First-principles data

With DFT (r2SCAN), we obtain for NaGeN (space group P63mc) a magnetization M of 0.00 Bohr magnetons per atom. With DFT (r2SCAN), we obtain for Ca4LaBi3O (space group P-31m) a magnetization M of 0.00 Bohr magnetons per atom. Calculations on Eu3SnO (space group Pm-3m) with DFT (r2SCAN) yield a magnetization M of 4.20 Bohr magnetons per atom. With DFT (r2SCAN), we obtain for UErN2 (space group P4/mmm) (remark: 4f moments left out) a magnetization M of 0.00 Bohr magnetons per atom. Calculations on ordered Zr0.5Ti0.5N (space group R-3m) with DFT (r2SCAN) yield a magnetization M of 0.00 Bohr magnetons per atom. Calculations on In5IrCa (space group P4/mmm) with DFT (r2SCAN) yield a magnetization M of 0.00 Bohr magnetons per atom. Calculations on Mo3C2 (space group R-3c) with DFT-PBEsol yield a magnetization M of 0.00 Bohr magnetons per atom. Calculations on Ni4ScP3 (space group P4/mmm) with DFT (r2SCAN) yield a magnetization M of 0.00 Bohr magnetons per atom. Calculations on Li2CsCl3 (space group Pbcn) with DFT (r2SCAN) yield a magnetization M of 0.00 Bohr magnetons per atom. Calculations on AlCd2CuTe4 (space group Pmn21) with HSE06+D3 yield a magnetization M of 0.00 Bohr magnetons per atom. Calculations on HfAgCsSe3 (space group P21/m) with r2SCAN+rVV10 yield a magnetization M of 0.00 Bohr magnetons per atom. Calculations on Mo6NiTe8 (space group P1) with r2SCAN+rVV10 yield a magnetization M of 0.00 Bohr magnetons per atom.